Simulation summary

formula	system	theory	remark	outward E_kin of Cl after escape (estimate for 4.607 eV recoil) [eV]	outward E_kin of Cl after escape (estimate for 4.902 eV recoil) [eV]	outward E_kin of Cl after escape (estimate for 5.767 eV recoil) [eV]
Cl-terminated Ge(100)-(2×1) (one Cl per dimer atom)	recoil ejection of Cl from the surface, 25° off-normal (outward) kick at a random open azimuth on the outermost Cl atom, surface bond count 1 (Cl-Ge), 1.28 nm² surface cell at 0 K	r2SCAN molecular dynamics	not checked against measurements	0.08	0.35	1.09